First-principles data

Task: estimate the DD-PBE0 result for an O vacancy in amorphous In-Ga-Zn oxide (In:Ga:Zn = 2:3:1) (174-atom sample no. 5) (remark: a learned potential made the glass; not checked against measurements).
Answer: (+2/0) charge transition level below the conduction band minimum, between the most stable site of each charge state 0.08 eV

Q: What does r2SCAN give for oxygen vacancy in amorphous indium–gallium–zinc oxide (In:Ga:Zn atomic ratio 3:1:2) (number of atoms: 168, sample index: 4) (remark: a learned potential made the glass; not checked against measurements; the RPA puts such levels lower in energy; corrected for the glass's own relaxation)?
A: The (+2/0) charge transition level below the conduction band minimum, between the most stable site of each charge state is -0.38 eV.

Task: estimate the HISS result for H at an interstitial site in low-density amorphous InGaZnO4, ρ = 5.24 g cm⁻³ (number of atoms: 168, sample index: 3) (remark: a learned potential made the glass; not checked against measurements).
Answer: +1/-1 charge-state transition level measured downward from the CBM (each charge at its preferred site, non-hydride configurations excluded at -1) -0.43 eV and (+1/-1) charge transition level below the conduction band minimum, between the most stable site of each charge state 0.09 eV

Task: estimate the HSE06 result for two H at a single O vacancy site in amorphous In Ga Zn oxide with In, Ga and Zn in the atomic ratio 1:2:1 (mean across sites) (remark: a learned potential made the glass; not checked against measurements; the RPA puts such levels lower in energy).
Answer: (0/2+) thermodynamic transition level below the conduction band edge -0.53 eV and thermodynamic transition level ε(+2/0) measured downwards from the CBM, after any downhill hop in each charge state -0.41 eV